First-principles data

SiO$_2$/Si$_{0.5}$Ge$_{0.5}$(001) strained to Si, Si dangling bond (backed by two Si and one Ge, a centre of the Pb family) near the interface, 0.9 Å into the Si0.5Ge0.5 from interface 1, total charge 0, reaction: Si-H + H′2 → Si-H′ + HH′ by r2SCAN + harmonic transition-state theory (remark: one path at one site in one model; the products have a lower arrangement; only H's modes are counted; no tunnelling; the same calculation in HSE06 missed its lab check) => kinetic isotope effect on the reverse rate, hydrogen over deuterium (at 125 °C) 2.5, kinetic isotope effect on the reverse rate, hydrogen over deuterium (at 400 °C) 2.2